DFT results

Calculations on substitutional boron on the silicon site complexed with substitutional fluorine on the carbon site (BSi–FC) in 4H-carborundum (lowest formation energy configuration for each q) with DFT-HSE06 (remark: not checked against measurements) yield a V_rel (q = +2, E_F = VBM) of -2.4 Å³, a charge-state +2 relaxation volume, Fermi level pinned to the conduction band edge of -1.7 Å³, a slope of defect formation energy vs. (001) biaxial tensile strain, charge state +2, Fermi level at VBM of -23 meV/%, a strain sensitivity of the defect formation energy under [100] uniaxial tensile stress, signed minimum over orientations (q = +2, Fermi level at VBM) of -45 meV/% and a formation energy change per unit tensile strain under [100] uniaxial stress, highest value over orientations, q = +2, E_F at the valence band maximum of 63 meV/%.
With RPBE on rescaled r2SCAN geometries, we obtain for phosphorus trapped by the aluminum vacancy in scandium trialuminide (space group Pm-3m) (P with 4 Sc and 8 Al neighbors, incl. vacancy formation, μ_P from PH3 with H2 released, μ_Al from pure Al) (remark: not checked against measurements) a solution energy without ZPE correction of 0.51 eV and a zero-point-corrected dissolution energy (zero-point term from r²SCAN) of 0.31 eV.
With ωB97M-V//ωB97X-D3(BJ), we obtain for the gas-phase dissociative electron attachment e⁻ + RuCp(SiH3)(CO) → RuCp(CO) + SiH3⁻ (remark: not checked against measurements) a reaction threshold energy from thermochemistry at 0 K of 2.02 eV.
Calculations on the aqueous conversion of [Mo(OH)3(H2O)3]⁺ (distorted octahedral, triplet) to [MoO(OH)(H2O)4]⁺ (octahedral, singlet) (balanced by liquid water) with LC-ωPBE-D3(BJ)/SMD//B3LYP-D4 with no outer waters (remark: not checked against measurements) yield a change in standard Gibbs free energy at 25 °C of 23.2 kJ mol⁻¹.